At the HSE06-D3(BJ)//r2SCAN+rVV10 level, the reaction O-H* + MoO2Br2 → O-MoOBr2(OH)* on amorphous SiO2 with 4.1 OH per nm² (1.45 nm² cell) (remark: r2SCAN+rVV10 missed its lab check on barriers; one patch of a glass that a learned potential made; the slab has a lower form) shows an activation energy from the adsorbed state of 0.89 eV and an energy of the transition state with respect to the separated reactants of -0.25 eV.